When monolayer SnSiSSe adopting the SnS structure, with Si and Se located above Sn and S (fixed-cell uniform switching path, s the path length in the coordinates of every atom) is calculated with r2SCAN+rVV10 (remark: not checked against measurements; the gap closes away from the polar form, so it's sensitive to the k-mesh), the E_rel at s = 1.87 Å (reference: s = 0) is 358.4 meV per 4-atom cell, the E_rel at s = 2.09 Å (reference: s = 0) is 115.7 meV per 4-atom cell and the E_rel at s = 2.29 Å (reference: s = 0) is 0.0 meV per 4-atom cell.